Computed values

| formula | space group | system | functional | result | experimental value |
|---|---|---|---|---|---|
| RuPt2AgCu4 | R-3m | - | DFT (PBEsol) | density of electronic states g(E) within roughly 0.2 eV on either side of the Fermi level 0.762 states/eV per atom; degree of spin polarisation around E_F -18.74 %; largest local magnetic moment (spin contribution) 1.258 Bohr magnetons | - |
| RbKHgSb | P-6m2 | - | r2SCAN meta-GGA | density of electronic states g(E) within roughly 0.2 eV on either side of the Fermi level 0.522 states/eV per atom | - |
| Eu2MnH6 | P-3m1 | on the lattice of Eu2MgH6 | LDA+U | density of electronic states g(E) within roughly 0.2 eV on either side of the Fermi level 0.421 states/eV per atom; degree of spin polarisation around E_F -97.06 %; largest local magnetic moment (spin contribution) 6.727 Bohr magnetons | - |
| Cu2Se | P-3m1 | - | WC | density of electronic states g(E) within roughly 0.2 eV on either side of the Fermi level 0.439 states/eV per atom; second-order elastic constant C11 148.7 GPa; second-order elastic constant C12 86.52 GPa; second-order elastic constant C13 75.58 GPa; second-order elastic constant C33 108.0 GPa; second-order elastic constant C44 10.78 GPa | - |
| MnCu2Ga | F-43m | - | LDA+SOC | density of electronic states g(E) within roughly 0.2 eV on either side of the Fermi level 0.475 states/eV per atom; largest local magnetic moment (spin contribution) 3.044 Bohr magnetons; highest atom-resolved orbital moment m_L in absolute value 0.006 Bohr magnetons | - |
| ordered ScBiTe0.5Se0.5 | P4mm | +2% biaxial strain in the (100) plane | MS1 | density of electronic states g(E) within roughly 0.2 eV on either side of the Fermi level 0.122 states/eV per atom | - |
| NbSnS3Se | P3m1 | - | optB86b-vdW | density of electronic states g(E) within roughly 0.2 eV on either side of the Fermi level 0.390 states/eV per atom | - |
| delta-Sb2Te | - | +1.5% shear strain between [11-20] and [1-100] | r2SCAN meta-GGA | density of electronic states g(E) within roughly 0.2 eV on either side of the Fermi level 0.072 states/eV per atom | - |
| Ba2LiAuIn4 | Amm2 | - | r2SCAN+SOC | density of electronic states g(E) within roughly 0.2 eV on either side of the Fermi level 0.457 states/eV per atom | - |
| MgLa2Cu3Al4 | P-4m2 | -3.6% biaxial strain in the (100) plane, other dimensions held | DFT (PBEsol) | density of electronic states g(E) within roughly 0.2 eV on either side of the Fermi level 0.673 states/eV per atom; strain-induced change in total energy 29.87 meV atom⁻¹; mean in-plane stress (negative in compression) -7.636 GPa | - |
| Ru2NiAl3 | P4/mmm | on the lattice of Fe2NiAl3 | rev-vdW-DF2+SOC | density of electronic states g(E) within roughly 0.2 eV on either side of the Fermi level 0.511 states/eV per atom | - |
| Mn4N | Pm-3m | +3% biaxial strain in the (110) plane | r2SCAN meta-GGA | density of electronic states g(E) within roughly 0.2 eV on either side of the Fermi level 0.821 states/eV per atom; degree of spin polarisation around E_F -66.52 %; largest local magnetic moment (spin contribution) 3.999 Bohr magnetons | unstrained Mn4N (ε, Pm-3m): ordered moment = 3.85 μB (for Mn, 77 K, corner site Mn I (0,0,0), neutron diffraction) |